intermetallic Nb8Mn (100) surface (I4/mmm), 19.3 Å film; r2SCAN; mean nearest-neighbour distance 2.718 Å; slab thickness between the outermost nuclei 17.59 Å; shortest interatomic distance 2.544 Å